| compound | symmetry | case | functional | remark | result |
|---|---|---|---|---|---|
| amorphous InGaO_x (In/Ga = 1/1) | - | Ga atom (bonded to 4 O; 3.79 Å from the defect) at an O vacancy holding one H (charge +1; as H on metal; the missing O was bonded to 3 In and 1 Ga; nearest metals Ga at 1.9 Å, In at 2.3 Å, In at 2.6 Å, In at 2.7 Å and Ga at 3.6 Å) | HSE06 on r2SCAN geometries | such values missed their lab check; a learned potential made the glass | ⁷¹Ga NMR quadrupolar coupling parameter C_Q 18.5 MHz |
| monoclinic HfO2(001)/amorphous SiO2 stack | - | O atom (bonded to 3 Si at 1.77 to 1.88 Å; 2.2 Å from the defect's centre; 2.6 Å into the amorphous SiO2 from the interface) at an O vacancy (charge +2; 4.6 Å into the amorphous SiO2 from the interface) in a stack | HSE06 ΔSCF | atoms' shifts narrowly missed their lab check; one small model of the interface | O 1s core-level shift relative to the same atom in the defect-free structure 3.17 eV |
| Sr-Hf codoped zincblende GaN with 8.33% and 8.33% of the cations replaced, respectively | - | no applied stress, one SQS realization with cell contents Ga40Sr4Hf4N48 | HSE06 on r2SCAN+rVV10 geometries | not checked against measurements | ΔE_VBM with respect to the wurtzite phase (aligned at anion sites) 0.03 eV; conduction band minimum relative to that of the wurtzite phase, anion-aligned -0.11 eV |
| Co(PF3) adsorbed on Co/Si-terminated CoSi2(110) | - | - | RPBE//rev-vdW-DF2 | the same calculation in rev-vdW-DF2 missed its lab check | E_form using solid Co and HF, PH3 and H2 gases as references -2.95 eV |
| hydroxylated (001) surface of monoclinic HfO2 with 7.6 bridging OH groups per nm² | - | Hf atom (in Cl2HHfO; bonded to O and 2 Cl, and to 3 O of the surface) of the adsorbed product of the step O-HfCl3* + H2O → O-HfCl2(OH)* + HCl (earlier: HfCl4 binds at O-H and loses Cl as HCl), θ = 0.95 nm⁻² | r2SCAN ΔSCF on r2SCAN+rVV10 geometries | its lab check passed, but had no case like this; the product may have lower forms; less sure for a transition metal in a compound | Hf 4f7/2 BE shift from the substrate signal 0.50 eV; Hf 4f7/2 CLS in the initial-state approximation, relative to the substrate peak 0.21 eV; final-state (screening) contribution to the Hf 4f7/2 binding energy shift from the substrate line 0.29 eV |
| ZnS | F-43m, No. 216 | He interstitial at the (111) intrinsic stacking fault, in the q = 0 charge state | PBEsol on r2SCAN geometries | not checked against measurements | ΔE_seg, most favourable site in the fault, negative values favouring segregation -0.177 eV |
| θ-Al2O3 | C2/m, No. 12 | oxygen-site vacancy (V_{O}), O site type: 3 × Al at mean 1.83 Å, spin polarization 0 μB at q = +2 and 1 μB at q = +1 | HSE06 + one-dimensional multiphonon theory | one charge is never the lowest (negative U); one vibration describes it poorly; from an extrapolated curve; near or past the s-wave limit, so it only shows fast capture; depends on where the coupling is taken; such values missed their lab check badly, and real capture can be far faster | direct nonradiative multiphonon electron capture cross section at T = 300 K, initial charge state +2 1.8e-13 cm²; direct nonradiative multiphonon electron capture cross section at T = 150 K, initial charge state +2 3e-13 cm²; direct nonradiative multiphonon electron capture cross section at T = 450 K, initial charge state +2 1.6e-13 cm²; electron capture coefficient Cn at 300 K by direct multiphonon capture, initial charge state +2 3.3e-06 cm³/s; apparent activation energy for thermally activated electron capture, from σn(T) near 300 K, capture at charge +2 -0.01 eV |
| β-Ga2O3 | C2/m | S on O's site, threefold (two octahedral Ga neighbors) O site, charge +2, S relaxed off the site, no free-carrier scattering, 1e20 defects/cm³ | r2SCAN + T-matrix and Boltzmann transport | this method missed its lab check on dopants that give free carriers; the defect's scattering is probably a little low; the longest shear waves are probably too slow | average phonon-defect relaxation rate 1/τ at 1 THz, force-constant change only 0.79 ns⁻¹ |
| hexagonal La2O3 | P-3m1, No. 164 | cobalt substitutional on lanthanum (Co_{La}), charge -2, spin 1, about C1 symmetry, nucleus: La with 7 O at 2.33 to 2.99 Å, 3.43 Å from the atom with the most spin, mean of 2 alike | DD-PBE0 on HSE06 geometries | - | ∫(ρ↑ − ρ↓) dV over the atom's Voronoi cell -0.005 electrons |
| reaction of IrF6 with H2O2 to form Ir(OOH)F5 and HF in the gas phase | - | - | ωB97X-D3(BJ) | - | length of the newly formed H–F bond in the second product 0.93 Å; Mayer's bond order for the new hydrogen-fluorine bond in the second-listed product 0.97 |
| additional N atom in a-W36Si14N50 | - | in one cell, at the most stable site, with nearby atoms Si 1.77, W 2.09, W 2.29, W 2.32 Å away | r²SCAN | a learned potential made the glass | N net atomic charge (Bader partitioning) -1.74 e; approximate partial volume of N -0.2 Å³; largest shift in a host atom's position (one silicon atom) 1.11 Å |
| amorphous In-Ga-Zn oxide (In:Ga:Zn = 1:3:2) | - | O atom (neighbours Ga at 1.83 Å (which has 4 O), Ga at 1.88 Å (4 O), Zn at 2.03 Å (4 O)), defect-free, quenched sample 6, 1 eV broadening, energy scale calibrated to ZnO's measured peak | r2SCAN with a full core hole | such values missed their lab check; a learned potential made the glass | leading-edge position of the O K-edge XAS at σ_abs = 0.25 Mb 532.79 eV; spectral centroid Ec of the oxygen K-edge absorption in the range 528 to 548 eV 538.48 eV; O K-edge XANES peak energy (peak 1 of 2) 534.7 eV; absorption peak position E_peak at the O K edge (peak 2 of 2) 537.4 eV |
| amorphous Al2SiO5 | - | reaction Si-O + HCl → Si-Cl + H-O of one molecule with one Si-O bond, at one 1.63 Å bond picked as typical, with the attacked Si bonded to 4 O, and the leaving O to 2 Si at an angle of 137° to the bond | r2SCAN+rVV10 | barely checked against measurements; a learned potential made the glass; other bonds change too; probably about 0.2 eV too low, to judge by coupled cluster on molecules; the search is unsure in glasses with a metal; includes a lasting rearrangement of the glass | transition-state energy relative to the gas-phase molecule and pristine glass 1.77 eV |
| wurtzite GaN | P63mc | Ge on Ga's site next to Mn on Ga's site, charge +1, spin 2, about C1 symmetry, nucleus: Ga with 4 N at 1.93 to 1.97 Å, 3.18 Å from the atom with the most spin | PBEsol on HSE06 geometries | - | nuclear quadrupole coupling constant (NQCC) of gallium-69 7.42 MHz; ∫(ρ↑ − ρ↓) dV over the atom's Voronoi cell 0.013 electrons |
| outward H diffusion at the Al-terminated (110) surface of γ-TiAl | - | indices of the four-atom cell, the most weakly bound atom of an adsorbed layer of 10.2 H atoms/nm² (7 per cell), with the others left on the surface, from its most stable site 2.15 to 5 Å deep to that up to 2.15 Å deep, no tunneling | rev-vdW-DF2 + harmonic transition-state theory | not checked against measurements | log₁₀ k (T = 200 °C, k in s⁻¹) 6.5; log₁₀ k (T = 300 °C, k in s⁻¹) 7.6; log₁₀ k (T = 400 °C, k in s⁻¹) 8.3 |
| HfZrO4 | Pc, No. 7 | fluorine-fluorine pair (F_{O}–F_{O}), polar orthorhombic phase, Hf and Zr in alternate (001) planes, charge +1, spin 1/2, on the O site with 1 Hf and 2 Zr at a mean 2.11 Å and the O site with 2 Hf and 1 Zr at a mean 2.11 Å, about C1 symmetry, nucleus: Zr with 7 O at 2.03 to 2.30 Å, 3.47 Å from the atom with the most spin | r2SCAN on HSE06 geometries | not checked against measurements; this charge is never the stable one | ⁹¹Zr quadrupole coupling constant CQ 22.9 MHz |
| decomposition of SiH2I2* to SiHI2* + H* over silicon-terminated Mo3Si(110) with preadsorbed iodine (5.9 atoms/nm²) | - | supercell area of 1.35 nm² | optB88-vdW//rev-vdW-DF2 | the same calculation in rev-vdW-DF2 missed its lab check on clean surfaces' barriers; the layer rearranges into a higher form than its reference, and a lower one may exist | barrier height from the adsorbed reactant to the transition state 1.20 eV; activation barrier for the back reaction starting from separately adsorbed products 0.31 eV |
| amorphous InZnO_x (In/Zn = 1/5) | - | Zn atom (bonded to 4 O; 3.39 Å from the defect) at an O vacancy holding one H (charge +1; as H on metal; the missing O was bonded to 4 Zn; nearest metals Zn at 1.9 Å, Zn at 2.0 Å, Zn at 2.0 Å, Zn at 2.6 Å and In at 3.0 Å) | r²SCAN | not checked against measurements; a learned potential made the glass; without the cell's charged background, about 0.2 eV higher per unit of positive charge; with the core hole its sign may differ | initial-state Zn 1s binding energy relative to the average for zinc in the defect-free film 0.05 eV; Zn 1s BE shift (initial state only, same atom, defective minus pristine) -0.17 eV |
| gas-phase protolysis Ru(acac)2(CO)2 + HI → Ru(acac)I(CO)2 + Hacac | - | Hacac: acetylacetone (enol), acac: acetylacetonate | ωB97X-D3(BJ) (ωB97X-V for some structures) | - | entropy of activation at 298 K and 1 bar (singlet pathway, from separated reactants) -146.1 J/(mol K); zero-point energy correction to the activation enthalpy from separated reactants (singlet pathway) 12.0 kJ/mol |
| beta-Si3N4 | - | silicon-titanium pair (Si_{N}–Ti_{Si}), charge 0, spin 1/2, on the N site with 3 Si at a mean 1.73 Å, about Cs symmetry, nucleus: Si with 4 N at 1.71 to 1.75 Å, 3.48 Å from the atom with the most spin, mean of 2 alike | DD-PBE0 on HSE06 geometries | - | ∫(ρ↑ − ρ↓) dV over the atom's Voronoi cell 0.003 electrons |
| the reaction Si2H6* → 2 SiH3* on Si-terminated tetragonal WSi2(112) precovered with 14.5 Si per nm² | - | 1.24 nm² cell | harmonic transition-state theory on r2SCAN+rVV10//rev-vdW-DF2 | the same calculation in rev-vdW-DF2 missed its lab check on clean surfaces' barriers; the surface itself rearranges; the layer rearranges into a lower form than its reference; an adsorbed state may be short-lived; the search may have missed a lower arrangement of the layer | lg(k_fwd/s⁻¹) at 200 °C 0.5; lg(k_fwd/s⁻¹) at 300 °C 2.3; lg(k_fwd/s⁻¹) at 400 °C 3.6 |
| zinc-blende GaAs | F-43m, No. 216 | titanium substitutional on gallium (Ti_{Ga}), charge 0, spin 1/2, about D2d symmetry, nucleus: As with 4 Ga at 2.45 to 2.46 Å, 6.18 Å from the atom with the most spin, mean of 4 alike | PBEsol on HSE06 geometries | a mean over unlike nuclei or directions; another electronic state than HSE06's | ⁷⁵As nuclear quadrupole coupling constant 0.51 MHz; ∫(ρ↑ − ρ↓) dV over the atom's Voronoi cell 0.001 electrons |
| CH3CHCH3* → CH3CCH3* + H* on Al/Cu-terminated θ-CuAl2(101) | - | - | r2SCAN+rVV10//rev-vdW-DF2 | not checked against measurements | reaction energy at infinite separation of the adsorbed species 0.58 eV |
| Ga substituting for Zr in amorphous Ni50Zr50 | - | mean value over the sites sampled | PBEsol on r2SCAN geometries | not checked against measurements; a learned potential made the glass; only 2 sites gave a value | site-substitution energy against elemental bulk Ga and Zr -0.58 eV |
| α-quartz SiO2 | P3221 | Al on Si's site next to S on O's site, charge +2, spin 1/2, about C1 symmetry, nucleus: S with 1 O at 1.58 Å and 1 Si at 2.35 Å, part of the defect and with the most spin | DD-PBE0 on HSE06 geometries | the isotropic part lacks core polarization | A_iso(³³S) 49.4 MHz; anisotropic ³³S hyperfine parameter b (A∥ = a + 2b) 83.7 MHz |
| O_i near the Al2SiO5/GaN(0001) interface | - | 3.1 Å into the amorphous Al2SiO5 from interface 2, the N face, (000-1), of GaN against Al2SiO5, bonded to 1 Al + 1 O at charge +1, bonded to 1 Al + 1 Si at charge -2 | TASK | one site in one model; includes a wider rearrangement of the stack; the defect moves or rebonds away from this site; the same calculation in HSE06 missed its lab check | 0/-2 CTL relative to the GaN VBM 1.03 eV |
| cubic Y2O3 | Ia-3, No. 206 | iron substitutional on yttrium (Fe_{Y}), charge -1, spin 2, on the Y site with 6 O at a mean 2.28 Å, about Ci symmetry, nucleus: O with 3 Y at 2.22 to 2.28 Å and 1 Fe at 2.30 Å, 2.3 Å from the atom with the most spin, mean of 4 alike | r2SCAN on HSE06 geometries | - | CQ(¹⁷O) -1.99 MHz; ∫(ρ↑ − ρ↓) dV over the atom's Voronoi cell 0.039 electrons |
| pristine Co(0001) | - | C atom (bonded to H, 2 C and Pt, and to Co of the surface; one of 2 alike) of intact adsorbed Pt(MeCp)Me3, θ = 1.19 nm⁻² | r2SCAN ΔSCF on r2SCAN+rVV10 geometries | not checked against measurements; at best metastable, as a reacted form is lower | core-level C 1s binding-energy shift (relative to C bonded to H, 2 C and Pt in gaseous Pt(MeCp)Me3, a mean over 2 such atoms, after adding the adsorbate-free surface's work function) -0.59 eV; initial-state part of the C 1s shift (relative to C bonded to H, 2 C and Pt in gaseous Pt(MeCp)Me3, a mean over 2 such atoms, after adding the adsorbate-free surface's work function) 1.68 eV; final-state (screening) part of the C 1s shift (relative to C bonded to H, 2 C and Pt in gaseous Pt(MeCp)Me3, a mean over 2 such atoms, after adding the adsorbate-free surface's work function) -2.27 eV |
| a bilayer of GaSe-type GaInS2 (S-In-Ga-S from the bottom) on SnS2 in AbC AbbA stacking | - | sites lettered from the bottom, anions in capitals, strained to a common lattice | HSE06-D3(BJ) on r2SCAN+rVV10 geometries | not checked against measurements | ΔV (top vacuum − bottom vacuum) 453.6 mV |
| interstitial carbon close to the interface of nitridated SiO2 on the polar faces of 4H-SiC | - | 5.9 Å into the 4H-SiC from interface 1, the Si face, (0001), of 4H-SiC against nitrided SiO2, bonded to 1 C + 2 Si at charge +2, bonded to 1 C + 3 Si at charge -2 | TASK | one site in one model; the same calculation in HSE06 missed its lab check | (+2/+1) charge transition level above the VBM of 4H-SiC 0.80 eV; (+1/0) charge transition level above the VBM of 4H-SiC 1.37 eV |
| bare 4H-polytype SiC(11-20) | - | surface Si atom (bonded to 3 C, and to N of the adsorbate; level with the adsorbate-free surface's top heavy atom; one of 3 alike) beside intact adsorbed Hf(NMe2)4, θ = 0.93 nm⁻² | PBEsol ΔSCF on r2SCAN+rVV10 geometries | its lab check passed, but had no case like this; partly dissociated, with a bond stretched by over 18% | Si 2p3/2 BE (vs. E_vac of the adsorbate-free surface, one-point calibration to experiment) 105.68 eV; Si 2p3/2 BE shift from the substrate signal 0.11 eV |
| Pd(111) at a terrace loading of 3.8 F/nm² | - | etch step *PdF + *F → PdF2(g) (the Pd is an adatom, and takes F from the terrace), 1.05 nm² supercell | r2SCAN+rVV10 | not checked against measurements; r2SCAN+rVV10's magnetism here may be an artefact; the open-shell product is less sure | E_rxn to the isolated products 2.57 eV; E_des of the gaseous product 3.34 eV; ΔE_des of the volatile product from its most stable adsorbed configuration located 3.49 eV |